DFT-r2SCAN run on Ga₆AlAsSb₆ (R3m, no. 160), neutral Sb antisite on the Ga site (site 2 of 6), supercell size: 42 atoms finished: mean outward displacement of first-shell atoms from the defect site = 0.275 Å, maximum host-atom displacement Δr_max = 0.328 Å
optB88-vdW run on Y₄Ir₄Ga (C2/m, no. 12), neutral Y vacancy (6-fold site), 27-atom supercell, elemental reference states (remark: doubtful: it includes the strain energy of another functional's geometry) finished: ΔEf = 3.99 eV
DFT-PBEsol run on MnRu2Sb (Fm-3m) finished: mean atomic volume = 14.6 A^3/atom
DFT-r2SCAN run on V₆IrAl (Pm3̄, no. 200), neutral vanadium antisite on the Ir site, supercell size: 32 atoms finished: mean outward displacement of first-shell atoms from the defect site = -0.009 Å, maximum host-atom displacement Δr_max = 0.017 Å